First-principles data

Compound & Case & Functional & Remark & Result \\
\hline
I atom elimination from SiBrI2 upon gas-phase electron capture to leave the SiBrI⁻ anion & - & ωB97M-V//ωB97X-D3(BJ) & not checked against measurements & minimum energy thermochemically required for the reaction at 0 K -0.22 eV \\
Ti at the coincidence interface of Rh(111) with Al-terminated α-Al2O3(0001) & one solute atom per 0.75 nm², matched at 3:1 surface cells, rotated by 30°, Al2O3 strained by -2.2% and -2.2% & DFT-PBEsol & the same calculation in r2SCAN missed its lab check; an idealized interface, with no sites tried inside the Al2O3; the cell's two interfaces act on each other across the thin layer & Rice-Wang change in cleavage work per impurity atom (negative when embrittling), impurity left on the Rh side of the cleaved interface -0.04 eV \\
Ta(CH3)2/Al3Ta(110) (Al-terminated) & - & rev-vdW-DF2 & this method missed its lab check & formation energy relative to Ta(s), CH4(g) and H2(g) 1.86 eV \\
clean (110) surface of NiAl & Cl atom (bonded to Al and 2 Ni of the surface) of reacted WCl6 (split into Cl4W (on Al and Ni) and 2 × Cl (on Al and Ni)), coverage 1.08 × 10¹⁴ cm⁻² & PBEsol ΔSCF on r²SCAN+rVV10 geometries & not checked against measurements; other products may be lower & Cl 2p3/2 binding energy shift relative to Cl bonded to W in gas-phase WCl6 (work function of the adsorbate-free surface added) -1.81 eV \\